r²SCAN+rVV10 predicts that orthorhombic Rb$_2$ZrS$_3$ (Cmcm, No. 63) has an occupation n_4p per Rb atom of 6.0, a VBM-referenced center of mass of the occupied Rb 4p partial DOS of -10.36 eV, an occupation n_4d per Zr atom of 2.7, an occupation n_3p per S atom of 4.9 and a VBM-referenced center of mass of the occupied S 3p partial DOS of -1.61 eV.
DFT-r2SCAN gives RbHgScF6 (P312) an energy above the convex hull of 55 meV/atom, an E$_{coh}$ per atom of 4.25 eV atom⁻¹, a mass density of 4.27 g cm⁻³ and a formation energy with SOC of -3.076 eV atom⁻¹.
DFT-r2SCAN predicts that monoclinic Pd$_4$AgS (C2/c, No. 15) has an imaginary part of the interband dielectric function at 0.5 eV of 51, an imaginary part of the interband dielectric function at 0.75 eV of 38, an imaginary part of the interband dielectric function at 1 eV of 31, an imaginary part of the interband dielectric function at 1.25 eV of 24, an imaginary part of the interband dielectric function at 1.5 eV of 21 and an imaginary part of the interband dielectric function at 2 eV of 19.
DFT-r2SCAN predicts that triclinic Rb$_3$Ag$_2$HAs$_4$O$_{14}$ (P$\bar{1}$, No. 2) has an electron effective mass of 2.80 m_0.
DFT-r2SCAN gives tetragonal BaPdPtGe$_2$ (I$\bar{4}$m2, No. 119) a width of the energy range where the principal components of Re ε differ in sign of 0.00 eV and an interband ε$_2$ averaged over 800–2500 nm of 17.
r²SCAN shifted to the HSE06 gap predicts that monoclinic Ho$_2$Te$_4$O$_{11}$ (C2/c, No. 15) has an index of refraction at 589 nm for light polarized 46° from the c-axis of 2.00, a n$_b$(589 nm) of 2.15 and a n(589 nm) at 30° from the a axis of 2.27.
r²SCAN+rVV10 gives monoclinic C$_3$H$_5$N$_5$ (P2$_1$/c, No. 14) a mean atoms-in-molecules (AIM) charge on C of 0.76 e, a mean atoms-in-molecules (AIM) charge on H of 0.17 e and a mean atoms-in-molecules (AIM) charge on N of -0.62 e.
r²SCAN+rVV10 shifted to the HSE06 gap predicts that monoclinic Rb$_2$KUSe$_4$ (P2/m, No. 10) has an index of refraction at 589 nm for light polarized 51° from the c-axis of 2.23, a n(589 nm) at 33° from the a axis of 2.49 and a n$_b$(589 nm) of 2.65.